r2SCAN+U shifted to the HSE06 gap predicts that FeAm3O6 (Cmc21) has a long-wavelength refractive index of 2.47, an ε_inf of 6.09, a refractive index at a wavelength of 589 nm of 3.01, a zero-frequency electronic birefringence Δn(0) of 0.096, a birefringence Δn at 589 nm of 0.203 and a direct optical absorption onset E_onset at 1 μm⁻¹ of 2.22 eV. r2SCAN predicts that BaPd2SbAs (I4/mmm) has a nearest-neighbour bond length d(Pd–As) of 2.55 Å, a nearest-neighbour bond length d(Pd–Sb) of 2.77 Å and a nearest-neighbour bond length d(Ba–As) of 3.45 Å.